TlCuThTe3 [Cmcm] / r²SCAN+SOC / valence-band spin-splitting energy: 0.00 meV / linear-in-k valence-band spin-splitting parameter: 0.00 eV Å / conduction-band spin splitting: 0.00 meV / conduction band spin splitting parameter α_c: 0.00 eV Å
CaFeTi(PO4)3 [R3c] / r²SCAN+U / hole effective mass in the ab plane: 1.6 m0 / effective hole mass along the crystallographic c axis: 8.0 m0
BiAuS2 [P1] / r²SCAN+rVV10 shifted to the HSE06 gap / computed absorption onset energy minus bandgap: 0.13 eV / lowest photon energy with direct absorption coefficient α_dir ≥ 10 μm⁻¹: 2.23 eV / direct absorption coefficient at 589 nm: 7.6 per μm / ideal solar cell efficiency η (thickness L = 0.5 μm, direct absorption): 27.9 %
PdP3O9 [P-1] / r²SCAN / C11: 70.2 GPa / C12: 9.0 GPa / C13: 21.0 GPa / C22: 51.8 GPa / C23: 4.9 GPa / C33: 72.0 GPa
Ba3Au3In8 [C2/m] / r²SCAN / Ba 5d contribution to N(E_F) in states per eV per Ba atom: 0.53 / Au 5d contribution to N(E_F) in states per eV per Au atom: 0.093 / In 5s contribution to N(E_F) in states per eV per In atom: 0.076 / In 5p contribution to N(E_F) in states per eV per In atom: 0.45
LaPd2Zn5 [Immm] / r²SCAN / unscreened Drude plasma energy: 5.29 eV / minimum unscreened ħω_p over polarizations: 4.15 eV / energy of the lowest-lying plasmon: 11.50 eV / LSPR quality factor −ε′/ε″ (λ = 633 nm): 1.3 / total solar absorptance of an opaque surface: 26 % / visible transmittance T_vis at a film thickness of 10 nm: 31 %
Rb3KTh2Se6 [C2/m] / r²SCAN+rVV10 / mean Bader atomic volume of rubidium: 29.6 Å³ / mean Bader atomic volume of potassium: 21.1 Å³ / mean Bader atomic volume of thorium: 22.8 Å³ / mean Bader atomic volume of selenium: 41.7 Å³
Sr6CaHf(BO3)6 [R-3] / r²SCAN / modulus of rigidity: 42.9 GPa / Young's modulus: 107 GPa / Poisson ratio: 0.24 / mass density: 4.48 g/cm3 / inverse volume compressibility: 68.3 GPa / universal anisotropy factor A_U: 0.30
Rb3CuCl5 [Ibam] / r²SCAN+rVV10 / computed band-gap energy: 0.7 eV
Rb2Na4P6O18·6H2O [P-1] / r²SCAN+SOC / valence-band spin-splitting energy: 0.00 meV / linear-in-k valence-band spin-splitting parameter: 0.00 eV Å / conduction-band spin splitting: 0.00 meV / conduction band spin splitting parameter α_c: 0.00 eV Å
YAgAuZn [F-43m] / r²SCAN / computed E_g^SOC: 0.00 eV
Ag8SnSe6 [Pmn2_1] / r²SCAN shifted to the HSE06 gap / computed absorption onset energy minus bandgap: 0.12 eV / lowest photon energy with direct absorption coefficient α_dir ≥ 10 μm⁻¹: 2.45 eV / direct absorption coefficient at 589 nm: 6.9 per μm / ideal solar cell efficiency η (thickness L = 0.5 μm, direct absorption): 24.9 %
Cu2CdTe3O8Cl2 [P2/c] / r²SCAN+rVV10 shifted to the HSE06 gap / lowest photon energy with direct absorption coefficient α_dir ≥ 1 μm⁻¹: 3.90 eV / computed absorption onset energy minus bandgap: 0.02 eV / lowest photon energy with direct absorption coefficient α_dir ≥ 10 μm⁻¹: 4.02 eV / direct absorption coefficient at 589 nm: 0.00 per μm / ideal solar cell efficiency η (thickness L = 0.5 μm, direct absorption): 0.1 %
VCuGe2 [P4/nmm] / r²SCAN / wavelength at the reflectance minimum: 430 nm / R at the reflectance dip: 48 %
BaRh2Sn2 [I4/mmm] / r²SCAN / real permittivity ε′ at 633 nm: 3.9 / absorptive part ε_2 of the complex permittivity for 633 nm light: 18
Hf2NbB2 [P4/mbm] / r²SCAN / spectral width of the hyperbolic regime: 0.00 eV / average interband ε₂ between 800 and 2500 nm: 38